Calculations on Co [P63/mmc, hexagonal] (under uniaxial tension along [0001], all other stress components relaxed) with DFT-PBEsol yield a magnetic moment (per 2-atom cell, at 0% tensile strain) of 3.14 μB, a magnetic moment (per 2-atom cell, at 1% tensile strain) of 3.16 μB, a magnetic moment (per 2-atom cell, at 2.5% tensile strain) of 3.18 μB, a magnetic moment (per 2-atom cell, at 5% tensile strain) of 3.22 μB, a magnetic moment (per 2-atom cell, at 7.5% tensile strain) of 3.26 μB and a magnetic moment (per 2-atom cell, at 10% tensile strain) of 3.3 μB.
Calculations on a periodically ordered alloy containing 1 Cr_Ti per 8 Ti lattice sites in TiN [Fm-3m, cubic] (neutral Ti7CrN8 cell of symmetry Fm-3m, in tension along [100], other stresses relaxed) with DFT (r2SCAN) (remark: the magnetic moment jumps along the path) yield a magnetic moment (per 16-atom cell, at 0% tensile strain) of 0.98 μB, a magnetic moment (per 16-atom cell, at 1% tensile strain) of 0.98 μB, a magnetic moment (per 16-atom cell, at 2.5% tensile strain) of 0.99 μB, a magnetic moment (per 16-atom cell, at 5% tensile strain) of 1.06 μB, a magnetic moment (per 16-atom cell, at 6.2% tensile strain) of 1.14 μB and a magnetic moment (per 16-atom cell, at 7% tensile strain) of 1.24 μB.